silicon mononitride (No. 61) by r²SCAN → bulk modulus B0 170 GPa
EuAl35ON35 (No. 156) by PBE0 (remark: the magnetic order is undecided) → magnetization M 0.1 μ_B/atom
Ca3Sn2O7 (Amm2) by r²SCAN → V/N 13 Å^3/atom
tungsten silicide (No. 70) by r²SCAN → shear elastic modulus 134 GPa, Young's modulus 338 GPa [expt.: WSi2 (I4/mmm): shear modulus = 204 GPa, Young's modulus = 467.9 GPa]
NiRe2O6 (P42/mnm) by r²SCAN → magnetization M 0.0 μ_B/atom
LiTiTa3N5 (No. 12) by r²SCAN → E_form -1.4 eV/atom
In7AlAs8 (F-43m) by r²SCAN+rVV10 → bulk modulus B0 62 GPa
GeNb2Mo2S8 (No. 64) by r²SCAN+rVV10 → V/N 19 Å^3/atom
Ag2HgSnSe4 (No. 31) by r²SCAN+rVV10 → shear elastic modulus 11 GPa, Young's modulus 30 GPa
Pb3UO6 (No. 15) by GGA-PBEsol → bulk modulus B0 42 GPa
ZnIn2SnN4 (No. 31) by r²SCAN+rVV10 → E_form -0.1 eV/atom
Eu3Ag2 (R-3) by r²SCAN → magnetization M 4.5 μ_B/atom
MgCoGaO4 (Imma), (110) surface, on: cation by r²SCAN → CO adsorption energy at a metal or metalloid cation site -1.27 eV
Sc(SH)S (R3m), (0001) surface by r²SCAN (remark: may be polar) → E_surf 0.3 J m⁻²
BiMg4Se2I (I-4), Li on Mg's site by r²SCAN, against HSE06's band edges → depth of the donor charge transition level from the CBM 1.85 eV, acceptor charge transition level referenced to the VBM 0.95 eV, deepest defect transition level, from the nearer of the VBM and CBM 0.95 eV, peak position of the acceptor luminescence band 0.43 eV, classical energy barrier to non-radiative capture at the defect 0.08 eV
Mg6HgIn (No. 187) by r²SCAN → V/N 21 Å^3/atom
CuInSi4P4 (P1), (1-10) surface by r²SCAN (remark: may be polar) → E_surf 1.1 J m⁻²
LiBaN (No. 131) by HSE → calculated bandgap 0.3 eV
Cs2Cu6P5 (No. 139) by r²SCAN → mass per unit volume 5.10 g cm⁻³, energy above the lowest-energy combination of other phases 93 meV/atom, cohesive energy of the solid 3.42 eV/atom, DOS at EF 0.53 per eV per atom
TlScO2(OH)2 (Pm) by r²SCAN+rVV10 → V/N 11 Å^3/atom
dialuminum tritelluride (No. 144) by HSE → magnetization M 0.0 μ_B/atom
Hf2TiMo3C6 (P63/mcm) by r²SCAN → bulk modulus B0 307 GPa
ScTiGe (No. 129) by GGA-PBEsol → E_form -0.8 eV/atom
lanthanum gadolinium oxide (No. 156) by r²SCAN → calculated bandgap 4.2 eV
Ag2CdSnTe2Se2 (Fmm2) by HSE → calculated Eg (direct) 0.41 eV, calculated Eg^SOC 0.32 eV
Li4Ba6Sr6Ag2Sc6Hf3O24Te6 (No. 22) by r²SCAN → mass per unit volume 5.92 g cm⁻³, energy above the lowest-energy combination of other phases 59 meV/atom, cohesive energy of the solid 5.77 eV/atom
NaSc8(NH)(NH2)3F20 (No. 6) by HSE → calculated bandgap 4.6 eV
TaWSe4 (No. 10) by r²SCAN+D4 → bulk modulus B0 40 GPa
Ba3Ag2O2 (No. 62) by r²SCAN+rVV10 → E_form -1.5 eV/atom
Ni6Cu3InGa2 (No. 164) by r²SCAN → V/N 12 Å^3/atom
CuAl3P2Se2 (No. 115) by HSE → calculated bandgap 1.9 eV
NbRuSi2 (No. 55) by r²SCAN → bulk modulus B0 222 GPa